zinc-blende GaAs in F-43m, interstitial O, in its lowest form at each charge by HSE06 -> transition level above valence band (0/-2) 1.27 eV, pressure coefficient of the transition level's height above the valence band (0/-2) -18 meV/GPa, pressure coefficient of the transition level's depth below the conduction band (0/-2) 136 meV/GPa
bare Ru(0001) surface, reaction Hf(OtBu)4 → C16H35HfO4* + H* (by C-H scission; Hf(OtBu)4 = tetrakis(tert-butoxo)hafnium) at a full inhibitor layer of (dimethylamino)trimethylsilane (bound by SiMe3(NMe2) → SiC5H14N* + ½ H2; 1.9 per nm²), less one molecule per cell,, surface cell area 1.57 nm² by optB88-vdW//r2SCAN+rVV10 (remark: not checked against measurements; an unconfirmed saddle; the inhibitors move aside, over an unknown barrier) -> transition-state energy (relative to the separated reactants) -0.74 eV, activation barrier (from the adsorbed state) 0.76 eV, shift of the transition-state energy by the inhibitor (inhibited less uninhibited surface, each at its best site) 0.97 eV